DFT results

crystal & space group & system & method & remark & result \\
\hline
Ga$_{3}$AlN$_{3}$Sb & P3m1 & biaxially strained by +3% in the (0001) plane, cell otherwise fixed & rev-vdW-DF2 & - & theoretical VBM–CBM gap 0.00 eV \\
HfNbN$_{2}$ & P-6m2 & - & rSCAN & - & theoretical VBM–CBM gap 0.00 eV \\
ordered AlP$_{0.5}$Sb$_{0.375}$As$_{0.125}$ & R3m & (0001) biaxial strain, ε = -4.5% & DFT-PBEsol & - & unit cell dimension a 7.766 Å; c-axis length 20.55 Å; mass per unit volume 3.620 g/cc; average nearest-neighbor distance 2.398 Å; shortest center-to-vertex distance in the Al coordination polyhedron 2.336 Å; largest Al–ligand distance in the first coordination shell 2.618 Å \\
Hg2ZnS2Se & P3m1 & -3% uniaxial strain along [1-100] & r2SCAN+rVV10 & without LO-TO splitting & highest optical phonon frequency at Γ 301 cm-1 \\